Calculated properties

[HSE06 hybrid DFT] InGaZnO₄ (space group No. 10), vanadium atom occupying a gallium lattice site, Ga and Zn ordered in rows, charge +1, spin 1/2, about Cs symmetry, nucleus: O with 1 V at 1.92 Å and 3 In at 2.21 to 2.29 Å, 1.92 Å from the atom with the most spin: principal ¹⁷O hyperfine value (smallest in size) = -6.32 MHz, principal ¹⁷O hyperfine value (middle in size) = 6.64 MHz, principal ¹⁷O hyperfine value (largest in size) = 7.42 MHz, core-polarization part of the isotropic ¹⁷O hyperfine coupling = 1.15 MHz
[HSE06 hybrid DFT] baddeleyite-type HfO₂, boron atom occupying a hafnium lattice site, charge +1, spin 1, about C1 symmetry, nucleus: O with 3 Hf at 2.21 to 2.28 Å and 2 O at 2.51 to 2.53 Å, with the most spin (remark: a lower, rearranged state exists): principal ¹⁷O hyperfine value (smallest in size) = 37.6 MHz, principal ¹⁷O hyperfine value (middle in size) = 38.2 MHz, principal ¹⁷O hyperfine value (largest in size) = -150 MHz, core-polarization part of the isotropic ¹⁷O hyperfine coupling = 53.3 MHz
[HSE06 hybrid DFT] HfSiO4 (space group I41/amd), vacancy of O, charge -1, spin 1/2, about Cs symmetry, nucleus: O with 1 Si at 1.62 Å and 2 Hf at 2.10 to 2.24 Å, 2.24 Å from the atom with the most spin, mean of 2 alike (remark: this charge is never the stable one): principal ¹⁷O hyperfine value (smallest in size) = -7.73 MHz, principal ¹⁷O hyperfine value (middle in size) = -7.91 MHz, principal ¹⁷O hyperfine value (largest in size) = -19.5 MHz, core-polarization part of the isotropic ¹⁷O hyperfine coupling = 2.58 MHz
[HSE06 hybrid DFT] quartz (SiO₂) (space group No. 154), fluorine atom occupying an oxygen lattice site next to a phosphorus atom occupying a silicon lattice site, charge -1, spin 1/2, about C1 symmetry, nucleus: O with 1 Si at 1.61 Å and 1 P at 1.62 Å, 1.62 Å from the atom with the most spin (remark: this charge is never the stable one): principal ¹⁷O hyperfine value (smallest in size) = 0.11 MHz, principal ¹⁷O hyperfine value (middle in size) = -2.19 MHz, principal ¹⁷O hyperfine value (largest in size) = -12.1 MHz, core-polarization part of the isotropic ¹⁷O hyperfine coupling = 1.49 MHz
[HSE06 hybrid DFT] corundum (Al₂O₃), carbon atom occupying an oxygen lattice site, charge 0, spin 1, about C2 symmetry, nucleus: O with 4 Al at 1.85 to 2.06 Å, 2.6 Å from the atom with the most spin, mean of 2 alike: principal ¹⁷O hyperfine value (smallest in size) = -10.3 MHz, principal ¹⁷O hyperfine value (middle in size) = -10.6 MHz, principal ¹⁷O hyperfine value (largest in size) = -24.7 MHz, core-polarization part of the isotropic ¹⁷O hyperfine coupling = 3.55 MHz
[HSE06 hybrid DFT] monoclinic ZrO2 (space group P21/c), Sb on Zr's site, charge 0, spin 1/2, about C1 symmetry, nucleus: O with 1 Sb at 2.04 Å and 2 Zr at 2.09 to 2.17 Å, 2.04 Å from the atom with the most spin (remark: this charge is never the stable one): principal ¹⁷O hyperfine value (smallest in size) = -51.7 MHz, principal ¹⁷O hyperfine value (middle in size) = -52.3 MHz, principal ¹⁷O hyperfine value (largest in size) = -96.0 MHz, core-polarization part of the isotropic ¹⁷O hyperfine coupling = 11.3 MHz
[HSE06 hybrid DFT] rutile TiO₂ (space group No. 136), aluminum atom occupying a titanium lattice site, charge +1, spin 1, about Cs symmetry, nucleus: O with 3 Ti at 1.92 to 2.04 Å, 2.75 Å from the atom with the most spin, mean of 2 alike: principal ¹⁷O hyperfine value (smallest in size) = -0.74 MHz, principal ¹⁷O hyperfine value (middle in size) = -7.22 MHz, principal ¹⁷O hyperfine value (largest in size) = -8.42 MHz, core-polarization part of the isotropic ¹⁷O hyperfine coupling = 3.70 MHz
[HSE06 hybrid DFT] cubic In₂O₃, germanium atom occupying an indium lattice site next to a nitrogen atom occupying an oxygen lattice site, charge +3, spin 1/2, on the In site with 6 O at a mean 2.19 Å, about C1 symmetry, nucleus: O with 1 N at 1.35 Å and 2 In at 2.30 to 2.33 Å, 1.35 Å from the atom with the most spin: principal ¹⁷O hyperfine value (smallest in size) = 14.9 MHz, principal ¹⁷O hyperfine value (middle in size) = 18.4 MHz, principal ¹⁷O hyperfine value (largest in size) = -103 MHz, core-polarization part of the isotropic ¹⁷O hyperfine coupling = 31.9 MHz
[HSE06 hybrid DFT] ordered Hf₀.₅Zr₀.₅O₂ (space group No. 7), carbon atom occupying an oxygen lattice site, polar orthorhombic phase, Hf and Zr in alternate (001) planes, charge -1, spin 1/2, on the O site with 2 Hf and 2 Zr at a mean 2.19 Å, about C1 symmetry, nucleus: O with 2 Hf at 2.08 to 2.11 Å and 1 Zr at 2.14 Å, 4.27 Å from the atom with the most spin (remark: this charge is never the stable one): principal ¹⁷O hyperfine value (smallest in size) = -7.11 MHz, principal ¹⁷O hyperfine value (middle in size) = -7.16 MHz, principal ¹⁷O hyperfine value (largest in size) = -15.2 MHz, core-polarization part of the isotropic ¹⁷O hyperfine coupling = 2.12 MHz
[HSE06 hybrid DFT] wurtzite ZnO (space group No. 186), copper atom occupying a zinc lattice site next to a vacant zinc site, charge +1, spin 2, about C1 symmetry, nucleus: O with 1 Cu at 1.90 Å and 3 Zn at 2.01 to 2.03 Å, 1.9 Å from the atom with the most spin, mean of 2 alike (remark: the ground state is unsure; sensitive to the k-mesh): principal ¹⁷O hyperfine value (smallest in size) = -3.32 MHz, principal ¹⁷O hyperfine value (middle in size) = -5.10 MHz, principal ¹⁷O hyperfine value (largest in size) = -30.3 MHz, core-polarization part of the isotropic ¹⁷O hyperfine coupling = 7.91 MHz
[HSE06 hybrid DFT] β-Ga2O3 (space group C2/m), Si on Ga's site next to a vacancy of Ga, charge -1, spin 1/2, on the Ga site with 4 O at a mean 1.84 Å and the Ga site with 4 O at a mean 1.84 Å, about Cs symmetry, nucleus: O with 4 Ga at 1.87 to 2.12 Å, 2.56 Å from the atom with the most spin, mean of 2 alike (remark: this charge is never the stable one): principal ¹⁷O hyperfine value (smallest in size) = 0.24 MHz, principal ¹⁷O hyperfine value (middle in size) = 0.47 MHz, principal ¹⁷O hyperfine value (largest in size) = -22.0 MHz, core-polarization part of the isotropic ¹⁷O hyperfine coupling = 5.91 MHz
[HSE06 hybrid DFT] beta-Si₃N₄, oxygen at an interstitial site next to oxygen at an interstitial site, charge -1, spin 1/2, about C1 symmetry, nucleus: O with 2 Si at 1.64 to 1.69 Å, part of the defect, 2.24 Å from the atom with the most spin: principal ¹⁷O hyperfine value (smallest in size) = -16.7 MHz, principal ¹⁷O hyperfine value (middle in size) = -17.0 MHz, principal ¹⁷O hyperfine value (largest in size) = -62.3 MHz, core-polarization part of the isotropic ¹⁷O hyperfine coupling = 12.0 MHz
[HSE06 hybrid DFT] A-type La₂O₃, vacant oxygen site, charge -2, spin 1, on the O site with 4 La at a mean 2.39 Å, about C3v symmetry, nucleus: O with 4 La at 2.35 to 2.48 Å, 7.78 Å from the atom with the most spin: principal ¹⁷O hyperfine value (smallest in size) = 2.25 MHz, principal ¹⁷O hyperfine value (middle in size) = 2.25 MHz, principal ¹⁷O hyperfine value (largest in size) = 2.75 MHz, core-polarization part of the isotropic ¹⁷O hyperfine coupling = -0.07 MHz
[HSE06 hybrid DFT] bixbyite Y₂O₃, vacant yttrium site, charge +2, spin 3/2, on the Y site with 6 O at a mean 2.28 Å, about C2 symmetry, nucleus: O with 4 Y at 2.28 to 2.31 Å, 6.05 Å from the atom with the most spin, mean of 2 alike (remark: the state is in doubt; the ground state is unsure): principal ¹⁷O hyperfine value (smallest in size) = 0.01 MHz, principal ¹⁷O hyperfine value (middle in size) = 0.02 MHz, principal ¹⁷O hyperfine value (largest in size) = -3.04 MHz, core-polarization part of the isotropic ¹⁷O hyperfine coupling = 0.79 MHz